Calculated properties

Formula; Space group; System; Functional; Result
cubic CsO4Cl; -; +2.4% biaxial strain in the (001) plane, other dimensions held; PW91; "E(ε) − E(0) 2.071 meV atom⁻¹; average in-plane normal stress (+ tensile, − compressive) 0.602 GPa"
ordered Ba0.5Sr0.5TiO3; Fm-3m, no. 225; -; DFT-PBE; ΔHf -3.27 eV atom⁻¹
AlNbO4; Cmmm; +1.6% biaxial strain in the (010) plane; DFT-PBE; "lattice parameter a 6.535 Å; lattice parameter b 6.517 Å; unit-cell edge length c 3.043 Å; crystal density 4.712 g/cc; average nearest-neighbor distance 1.970 Å; distance from oxygen to the closest atom in its first coordination shell 1.954 Å"
WNb6; Fmmm, no. 69; -; PET-OMat-S (machine-learned potential); "GH 24.39 GPa; E_Hill 70.04 GPa; Poisson's ratio (Voigt–Reuss–Hill average) 0.436; longitudinal sound speed in the polycrystalline material 4.681 km s⁻¹; isotropic aggregate VS 1.578 km s⁻¹; Debye temperature ΘD from the average sound velocity 204.1 K"
ordered PtNiGe0.5Si0.5; P-6m2, no. 187; -; MACE-MPA-0 (machine-learned potential); atomic volume 13.3 Å^3/atom
Sb2RuCoO6; P4mm, no. 99; at 4 GPa; rev-vdW-DF2; computed E_gap 0.00 eV
Ni2AgSn; F-43m, no. 216; -; WC; ΔHf 0.15 eV atom⁻¹
GeSi2N4; P21/m, no. 11; +0.8% uniaxial strain along [010]; GFN1-xTB (tight binding); atomic volume 11.9 Å^3/atom